Calculated properties

TaWS4 (Pmma) / WC+SOC / mean density of states in a window of roughly ±0.4 eV centred on EF: 0.398 states/eV per atom
MgZn2CdO4 (Pm) / DFT-PBEsol / polycrystalline longitudinal sound velocity: 5.599 km s⁻¹ / transverse elastic wave velocity in the polycrystal: 2.434 km s⁻¹ / θD from elastic constants: 349.2 K
CdCl2 (P-4m2), sheet, 3-layer / PBE0@PBE / E_vac − E_VBM: 9.22 eV
TiSi (Cmmm), (100) surface plane, 5.4 Å thick layer / PET-OMAD-S (machine-learned potential) / surface energy σ: 1.74 J/m^2